Simulation summary

r²SCAN run on tetragonal Al2Co2Y (space group I4/mmm, tetragonal) finished: mean Bader basin volume (Y) = 15.3 Å³, mean Bader basin volume (Co) = 23.1 Å³, mean Bader basin volume (Al) = 9.8 Å³
r²SCAN run on MgZnO2 (space group R-3m) finished: mean Bader basin volume (Mg) = 4.7 Å³, mean Bader basin volume (Zn) = 14.3 Å³, mean Bader basin volume (O) = 14.6 Å³
r²SCAN run on orthorhombic CoFe5Ta6 (space group Immm, orthorhombic) finished: mean Bader basin volume (Ta) = 14.7 Å³, mean Bader basin volume (Fe) = 14.1 Å³, mean Bader basin volume (Co) = 14.1 Å³
r2SCAN+U run on rhombohedral Cr15NiO24 (space group R3, rhombohedral) finished: mean Bader basin volume (Ni) = 8.3 Å³, mean Bader basin volume (Cr) = 7.6 Å³, mean Bader basin volume (O) = 11.0 Å³